Calculated properties

According to AM05, La4Pd3PtSi4 (space group C2) (remark: doubtful: it includes the strain energy of another functional's geometry) has an energy relative to the composition-weighted average of LaPdSi and LaPtSi in their I41md forms of -1.659 meV/atom.